Calculated properties

Q: What does DFT (r2SCAN) give for LiBaAlF₆ (space group P2₁/c, #14)?
A: The density is 4.12 g/cm³, the energy above competing phases is -2 meV/atom and the cohesive energy is 5.26 eV/atom.